Computed values

At the r2SCAN+U level, the (001) surface of Ni4Nb2O9 (Pbcn) (ending in half a plane of Ni over O, O, O, Nb, Ni, 3 O, Ni, Nb, O, O, O and 2 Ni, from the bulk band edges) shows an electron affinity χ of 2.1 eV.